With r2SCAN+D3(BJ), we obtain for the (100) surface of HfZrO4 (Pmmn) (7.2 Å film) an E$_{vac}$ − E$_{CBM}$ of 2.05 eV.

Calculations on Th$_{3}$Y (111) (Pm-3m, cubic) (thickness t = 8.6 Å) with MACE-MPA-0 (machine-learned potential) yield a specific surface energy of 0.90 J m-2.

With WC, we obtain for Al substituting for Si (site 1 of 2) in 6R-CaSi2 (R-3m) (1 in 16) a density of states N(E) averaged over approximately E$_{F}$ ± 0.4 eV of 0.187 states/eV per atom.

With GGA-PBEsol, we obtain for a neutral Si-on-C antisite in 3C-SiC (F-43m) (54-atom cell, Si-rich) a formation energy of 3.84 eV.